Computed values

Calculations on tapiolite-(Mn) (MnTa2O6) with PBE0 yield a calculated bandgap of 4.0 eV.
Calculations on MgAl2O4 in Imma with HSE06 yield a calculated bandgap of 6.7 eV.
With an optimally tuned hybrid with spin-orbit coupling, we obtain for rhombohedral Ag3TaTe3Se in R3m a calculated bandgap of 2.2 eV.
With r²SCAN, we obtain for tetragonal MgScAlSe4 in P4122 a calculated bandgap of 1.0 eV.
Calculations on SrCaSn2O6 in Pmc21 with HSE06 yield a calculated bandgap of 3.9 eV.
Calculations on tetragonal ZnBeSnSiN4 in I-4 with HSE06 yield a calculated bandgap of 3.5 eV.
With r²SCAN+rVV10, we obtain for cubic Ga4Ge9P10Te3 in Pm-3 a calculated bandgap of 0.1 eV.
Calculations on NaLi3Mg4Sb4O16 in C2 with HSE06 yield a calculated bandgap of 4.7 eV.
Calculations on rhombohedral PdGe64 in R-3m with HSE06 yield a calculated bandgap of 0.4 eV.
With HSE06, we obtain for monoclinic Cs5Rb10Cu15SbO4(AsO4)9 in Cm a calculated bandgap of 3.2 eV.
With r²SCAN, we obtain for WRe2Pt2C2 in P63/mmc a calculated bandgap of 0.0 eV.
Calculations on monoclinic Ni34PdPt4AuSnGe38B in Cm with r²SCAN yield a calculated bandgap of 0.0 eV.